Computed values

Formula	Symmetry	Case	Theory	Remark	Mean Fermi velocity vF [×10⁵ m/s]
LuPt2Si2	I4/mmm, #139	after r2SCAN structural relaxation	r2SCAN + SOC	-	5.90
Nb7As4	C2/m, #12	r2SCAN-optimized geometry with lattice parameters b < c < a	LAK	-	3.20
Mg3TiNi2	Fd-3m, #227	after r2SCAN structural relaxation	DFT-PBEsol	-	2.99
NaSn2As2	R-3m, #166	after r2SCAN structural relaxation	DFT-HSE06	without dispersion, so weakly bound layers or chains may lie too far apart	5.70
Li2BaMg2Ge2	R-3m	r2SCAN structure	DFT-r2SCAN	its Fermi surface is small, so slight doping could change this greatly	2.80
YPtAs	P6_3/mmc, #194	after r2SCAN structural relaxation	LAK	-	5.76
LuNi4Sn	F-43m, #216	after r2SCAN structural relaxation	DFT-r2SCAN	-	2.93
Zr2Ni3Si4	Cmce, #64	r2SCAN cell and atomic positions, with b > c > a	r2SCAN + SOC	-	3.99
CaRu2P2	I4/mmm, #139	after r2SCAN structural relaxation	DFT-HSE06	-	7.93
full-Heusler Ni2HfSn	-	after r2SCAN structural relaxation	DFT-PBEsol	-	4.56
Re3B	Cmcm, #63	r2SCAN cell and atomic positions, with b > c > a	DFT-HSE06	-	5.92
ilmenite-type silver bismuthate	-	after r2SCAN structural relaxation	DFT-PBEsol	-	2.02